First-principles data

When an O atom (bonded to 2 In and 1 Ga at 1.87 to 2.15 Å) in amorphous InGaZnO$_{4}$ with a low mass density of 5.24 g cm⁻³ (defect-free, quenched sample 8) is calculated with LAK on r2SCAN geometries (remark: such values missed their lab check; a learned potential made the glass), the ¹⁷O quadrupolar coupling constant C_Q is 5.25 MHz.

When an O atom (bonded to 2 In, 1 Ga and 1 Zn; 3.04 Å from the defect) at interstitial H (charge -1; as a hydroxyl; nearest metals Zn at 2.4 Å, In at 2.5 Å, Zn at 2.7 Å, Zn at 2.7 Å and In at 2.9 Å) in amorphous InGaZnO_x (In/Ga/Zn molar ratio 2/1/2) is calculated with r2SCAN meta-GGA (remark: such values missed their lab check; a learned potential made the glass; metals trap two of the electrons, and in HSE06 such forms are almost never as stable as charge +1; includes a lasting rearrangement of the glass), the ¹⁷O quadrupolar coupling constant C_Q is -1.86 MHz and the asymmetry η$_{Q}$ of the quadrupole coupling tensor is 0.39.

When an O atom (neighbours Zn at 1.89 Å (which has 4 O), Zn at 1.96 Å (5 O), In at 1.98 Å (5 O); 2.5 Å from the defect) at an O vacancy holding one H (charge -1; as H on metal; the missing O was bonded to 4 In; nearest metals Ga at 1.7 Å, In at 1.7 Å, In at 1.8 Å, In at 3.2 Å and Zn at 3.6 Å) in amorphous InGaZnO_x (In/Ga/Zn molar ratio 4/1/1) is calculated with LAK on r2SCAN geometries (remark: such values missed their lab check; a learned potential made the glass; it may ionize in a larger cell; metals trap two of the electrons, and in HSE06 such forms are almost never as stable as charge +1), the ¹⁷O quadrupolar coupling constant C_Q is -4.37 MHz and the asymmetry η$_{Q}$ of the quadrupole coupling tensor is 0.80.

When an O atom (bonded to 2 In and 2 Zn; 3.82 Å from the defect) at an O vacancy holding one H (charge +1; as H on metal; the missing O was bonded to 1 In and 3 Zn; nearest metals Zn at 1.7 Å, In at 2.2 Å, Zn at 2.4 Å, Zn at 2.5 Å and In at 3.3 Å) in amorphous indium zinc oxide with an atomic In:Zn ratio of 1:1 is calculated with HSE06 on r2SCAN geometries (remark: such values missed their lab check; a learned potential made the glass), the ¹⁷O quadrupolar coupling constant C_Q is 3.65 MHz.

When an O atom (bonded to 2 Ga and 1 Zn; 3.90 Å from the defect) at interstitial H (charge +1; as a hydroxyl; nearest metals Ga at 2.4 Å, Zn at 2.4 Å, Zn at 2.6 Å, Ga at 3.2 Å and Zn at 3.4 Å) in amorphous InGaZnO_x (In/Ga/Zn molar ratio 1/3/6) is calculated with r2SCAN meta-GGA (remark: such values missed their lab check; a learned potential made the glass), the ¹⁷O quadrupolar coupling constant C_Q is 5.70 MHz and the asymmetry η$_{Q}$ of the quadrupole coupling tensor is 0.77.

We ran r2SCAN meta-GGA on an O atom (neighbours Ga at 1.85 Å (which has 4 O), Zn at 1.96 Å (3 O), Zn at 1.99 Å (3 O), Zn at 1.99 Å (4 O); 2.73 Å from the defect) at an O vacancy holding one H (charge +1; as H on metal; the missing O was bonded to 1 Ga and 3 Zn; nearest metals Ga at 1.7 Å, Zn at 1.9 Å, Zn at 2.5 Å, Zn at 2.6 Å and Zn at 3.2 Å) in amorphous In-Ga-Zn oxide (In:Ga:Zn = 1:1:4) (remark: such values missed their lab check; a learned potential made the glass; includes a lasting rearrangement of the glass) and found that its ¹⁷O quadrupolar coupling constant C_Q is -2.09 MHz and its asymmetry η$_{Q}$ of the quadrupole coupling tensor is 0.42.

When an O atom (bonded to 2 Ga and 1 Zn; 3.90 Å from the defect) at interstitial H (charge -1; as a hydroxyl; nearest metals Zn at 2.4 Å, Zn at 2.5 Å, Zn at 2.6 Å, Zn at 2.8 Å and Ga at 2.8 Å) in amorphous Ga-Zn oxide (Ga:Zn = 2:1) is calculated with r2SCAN meta-GGA (remark: such values missed their lab check; a learned potential made the glass; metals trap two of the electrons, and in HSE06 such forms are almost never as stable as charge +1; includes a lasting rearrangement of the glass), the ¹⁷O quadrupolar coupling constant C_Q is 4.96 MHz and the asymmetry η$_{Q}$ of the quadrupole coupling tensor is 0.82.

When an O atom (bonded to 2 Ga and 1 Zn; 3.62 Å from the defect) at interstitial H (charge -1; as a hydroxyl; nearest metals Ga at 2.5 Å, Zn at 2.8 Å, In at 2.9 Å, Ga at 3.0 Å and Zn at 3.3 Å) in amorphous InGaZnO_x (In/Ga/Zn molar ratio 1/1/2) is calculated with LAK on r2SCAN geometries (remark: such values missed their lab check; a learned potential made the glass; metals trap two of the electrons, and in HSE06 such forms are almost never as stable as charge +1; includes a lasting rearrangement of the glass), the ¹⁷O quadrupolar coupling constant C_Q is 3.72 MHz.

We ran HSE06 on r2SCAN geometries on an O atom (bonded to 2 In and 1 Ga; 2.56 Å from the defect) at an O vacancy (charge +2; the missing O was bonded to 2 In and 2 Ga; nearest metals Ga at 2.3 Å, In at 2.3 Å, Ga at 2.6 Å, In at 2.6 Å and In at 3.4 Å) in amorphous InGaZnO_x (In/Ga/Zn molar ratio 4/2/3) (remark: such values missed their lab check; a learned potential made the glass) and found that its ¹⁷O quadrupolar coupling constant C_Q is 5.19 MHz.

When an O atom (bonded to 4 In; 3.80 Å from the defect) at interstitial H (charge +1; as a hydroxyl; nearest metals Zn at 2.2 Å, In at 2.5 Å, In at 2.6 Å, In at 2.7 Å and In at 2.9 Å) in amorphous InGaZnO_x (In/Ga/Zn molar ratio 10/1/1) is calculated with HSE06 on r2SCAN geometries (remark: such values missed their lab check; a learned potential made the glass), the ¹⁷O quadrupolar coupling constant C_Q is 2.03 MHz.

We ran LAK on r2SCAN geometries on an O atom (bonded to 1 In, 1 Ga and 1 Zn; to 2 In, 1 Ga and 1 Zn without the defect; 1.56 Å from the defect) at interstitial H (charge +1; as a hydroxyl; nearest metals Zn at 2.4 Å, In at 2.6 Å, In at 2.7 Å, Zn at 2.8 Å and Ga at 2.9 Å) in amorphous InGaZnO_x (In/Ga/Zn molar ratio 2/2/1) (remark: such values missed their lab check; a learned potential made the glass) and found that its ¹⁷O quadrupolar coupling constant C_Q is -3.97 MHz.

When an O atom (bonded to 3 In and 1 Zn at 2.04 to 2.34 Å) in amorphous InGaZnO_x (In/Ga/Zn molar ratio 3/1/2) (defect-free, quenched sample 5) is calculated with r2SCAN with semicore states (remark: such values missed their lab check; a learned potential made the glass), the ¹⁷O quadrupolar coupling constant C_Q is -2.83 MHz.

When an O atom (bonded to 1 Ga and 2 Zn; 3.63 Å from the defect) at interstitial H (charge -1; as H on metal; nearest metals Ga at 1.7 Å, Ga at 1.7 Å, Ga at 2.8 Å, Ga at 3.1 Å and Zn at 3.3 Å) in amorphous In-Ga-Zn oxide (In:Ga:Zn = 2:1:1) is calculated with LAK on r2SCAN geometries (remark: such values missed their lab check; a learned potential made the glass; usually not the lowest form at this charge), the ¹⁷O quadrupolar coupling constant C_Q is 5.13 MHz.

We ran LAK on r2SCAN geometries on an O atom (bonded to 1 In and 3 Zn; 2.71 Å from the defect) at an O vacancy (charge +2; the missing O was bonded to 3 In and 1 Zn; nearest metals In at 2.0 Å, In at 2.2 Å, In at 2.6 Å, Zn at 2.8 Å and Zn at 2.9 Å) in amorphous indium zinc oxide with an atomic In:Zn ratio of 1:3 (remark: such values missed their lab check; a learned potential made the glass; includes a lasting rearrangement of the glass) and found that its ¹⁷O quadrupolar coupling constant C_Q is -2.60 MHz.

When an O atom (bonded to 3 In and 1 Zn; 2.80 Å from the defect) at interstitial H (charge +1; as a hydroxyl; nearest metals In at 2.5 Å, In at 2.6 Å, In at 2.7 Å, In at 2.7 Å and In at 3.0 Å) in amorphous InGaZnO_x (In/Ga/Zn molar ratio 5/1/3) is calculated with HSE06 on r2SCAN geometries (remark: such values missed their lab check; a learned potential made the glass), the ¹⁷O quadrupolar coupling constant C_Q is 3.96 MHz.

We ran HSE06 on r2SCAN geometries on an O atom (bonded to 2 In and 2 Zn; 2.88 Å from the defect) at an O vacancy holding one H (charge -1; as H on metal; the missing O was bonded to 3 In; nearest metals In at 2.1 Å, In at 2.1 Å, In at 2.3 Å, In at 3.5 Å and Zn at 3.5 Å) in amorphous In-Zn oxide (In:Zn = 1:5) (remark: such values missed their lab check; a learned potential made the glass; it may ionize in a larger cell; metals trap two of the electrons, and in HSE06 such forms are almost never as stable as charge +1) and found that its ¹⁷O quadrupolar coupling constant C_Q is -3.04 MHz.

When an O atom (bonded to 1 In, 2 Ga and 1 Zn; 2.80 Å from the defect) at interstitial H (charge -1; as H on metal; nearest metals Ga at 1.6 Å, Zn at 2.1 Å, Ga at 2.7 Å, Ga at 3.1 Å and Ga at 3.2 Å) in amorphous In-Ga-Zn oxide (In:Ga:Zn = 1:2:1) is calculated with HSE06 on r2SCAN geometries (remark: such values missed their lab check; a learned potential made the glass; usually not the lowest form at this charge; includes a lasting rearrangement of the glass), the ¹⁷O quadrupolar coupling constant C_Q is -2.65 MHz.

We ran HSE06 on r2SCAN geometries on an O atom (bonded to 3 Ga; 2.92 Å from the defect) at interstitial H (charge -1; as H on metal; nearest metals Ga at 1.7 Å, Ga at 1.8 Å, Ga at 2.6 Å, Ga at 3.2 Å and Ga at 3.4 Å) in amorphous Ga2O3 (remark: such values missed their lab check; a learned potential made the glass; usually not the lowest form at this charge) and found that its ¹⁷O quadrupolar coupling constant C_Q is 6.66 MHz.

When an O atom (bonded to 2 Ga and 1 Zn; 3.08 Å from the defect) at interstitial H (charge -1; as H on metal; nearest metals Zn at 1.6 Å, Zn at 1.9 Å, Ga at 2.2 Å, Ga at 3.0 Å and Ga at 3.1 Å) in amorphous gallium zinc oxide with an atomic Ga:Zn ratio of 1:1 is calculated with HSE06 on r2SCAN geometries (remark: such values missed their lab check; a learned potential made the glass; usually not the lowest form at this charge), the ¹⁷O quadrupolar coupling constant C_Q is 5.19 MHz.

We ran LAK on r2SCAN geometries on an O atom (bonded to 2 In and 1 Ga at 1.82 to 2.11 Å) in amorphous indium gallium oxide with an atomic In:Ga ratio of 1:1 (defect-free, quenched sample 4) (remark: such values missed their lab check; a learned potential made the glass) and found that its ¹⁷O quadrupolar coupling constant C_Q is 3.86 MHz.

When an O atom (bonded to 1 In, 1 Ga and 1 Zn; 3.36 Å from the defect) at an O vacancy (charge +2; the missing O was bonded to 2 In and 1 Ga; nearest metals Ga at 2.0 Å, Ga at 2.4 Å, In at 2.4 Å, In at 3.0 Å and Ga at 3.0 Å) in amorphous InGaZnO_x (In/Ga/Zn molar ratio 1/3/2) is calculated with LAK on r2SCAN geometries (remark: such values missed their lab check; a learned potential made the glass; includes a lasting rearrangement of the glass), the ¹⁷O quadrupolar coupling constant C_Q is 5.38 MHz.

We ran r2SCAN meta-GGA on an O atom (bonded to 3 In; 3.20 Å from the defect) at an O vacancy holding one H (charge +1; as H on metal; the missing O was bonded to 3 In and 1 Zn; nearest metals In at 2.0 Å, Zn at 2.5 Å, In at 2.6 Å, In at 2.8 Å and In at 3.0 Å) in amorphous In-Zn oxide (In:Zn = 5:1) (remark: such values missed their lab check; a learned potential made the glass) and found that its ¹⁷O quadrupolar coupling constant C_Q is 5.04 MHz and its asymmetry η$_{Q}$ of the quadrupole coupling tensor is 0.51.

When an O atom (bonded to 3 Zn; 3.24 Å from the defect) at an O vacancy holding two H (charge +2; as one H on metal and a hydroxyl; the missing O was bonded to 2 In and 2 Zn; nearest metals Zn at 2.0 Å, In at 2.1 Å, In at 2.6 Å, Zn at 3.0 Å and Zn at 3.0 Å) in amorphous indium zinc oxide with an atomic In:Zn ratio of 1:2 is calculated with HSE06 on r2SCAN geometries (remark: such values missed their lab check; a learned potential made the glass), the ¹⁷O quadrupolar coupling constant C_Q is 4.76 MHz.

We ran r2SCAN meta-GGA on an O atom (bonded to 3 In at 2.03 to 2.09 Å) in amorphous In-Ga-Zn oxide (In:Ga:Zn = 3:1:1) (defect-free, quenched sample 2) (remark: such values missed their lab check; a learned potential made the glass) and found that its ¹⁷O quadrupolar coupling constant C_Q is 4.93 MHz and its asymmetry η$_{Q}$ of the quadrupole coupling tensor is 0.35.